DFT results

B3LYP-D4/C-PCM run on the first transition state in the aqueous cleavage of the Al-F bond of AlF2(H2O)3-F by HF, 3 further explicit waters, etchant at 1 mol/L, a path on which the metal first binds the new group; at this point: Al-F forms and H transfer finished: Al-F distance (bond to the leaving group) = 1.739 Å, magnitude of the imaginary frequency = 82 cm-1, Al-F distance (forming bond) = 2.560 Å, angle between the forming bond and the bond to the leaving group = 80 degrees
ωB97X-D3(BJ) run on the product complex of the gas-phase ligand exchange IrF6 + Al(CH3)2Cl → IrClF5 + Al(CH3)2F, quartet finished: Al-F distance (bond that the reaction forms) = 1.66 Å, Al-F Mayer bond order (bond that the reaction forms) = 1.11